rhombohedral AuCoS$_{2}$ (space group No. 166), Mn atom occupying a Co lattice site (Mn$_{Co}$), on 1 of 7 sublattice sites by PBEsol+SOC (remark: doubtful: the moment doesn't fit the electron count, so bands are partly filled on this k-mesh) → net magnetic moment of the simulation cell (spin only) 3.53 μ_B, largest local magnetic moment (spin contribution) 3.155 μ_B, largest single-atom μ$_{orb}$ (magnitude) 0.016 μ_B
Pb2Si2GeC3 (space group Amm2) by DFT (PBEsol) → density of electronic states g(E) within roughly 0.4 eV on either side of the Fermi level 0.305 states/eV per atom
Nb3Ru4Al (space group P4/mmm) by BEEF-vdW → density of electronic states g(E) within roughly 0.2 eV on either side of the Fermi level 0.749 states/eV per atom
MgLaGa2Al (space group I-4m2), (100) surface, 4.3 Å film by v2-sregTM (remark: doubtful) → vacuum work function 3.59 eV
monoclinic ordered GaSe$_{0.75}$S$_{0.25}$ (space group No. 12), 2D form, 1-layer by r²SCAN-L (remark: doubtful: it includes the strain energy of another functional's geometry) → heat of formation -0.67 eV atom⁻¹
orthorhombic TiTaNi$_{2}$Al$_{3}$Si (space group No. 25) by DFT (r2SCAN) → calculated density 6.717 g/cm3, mean NN distance 2.531 Å, unit-cell parameter a 3.402 Å, b lattice parameter 3.844 Å, lattice parameter c 8.607 Å, Al–neighbour distance averaged over the 12 closest atoms 2.765 Å
Co2PdNi (space group I-4m2) by PET-OMat-S (machine-learned potential) → arithmetic mean of the Voigt and Reuss shear moduli 78.27 GPa, Hill Young's modulus E$_{H}$ 202.3 GPa, second-order elastic constant C$_{11}$ 217.1 GPa, second-order elastic constant C$_{12}$ 126.5 GPa, second-order elastic constant C$_{13}$ 135.4 GPa, second-order elastic constant C$_{33}$ 234.3 GPa
In2BiO5 (space group C2/c), Cl substituting for O (next to 2 Bi and 2 In), 1 in 20 by hybrid DFT (HSE06) → substitution energy E$_{sub}$ 0.50 eV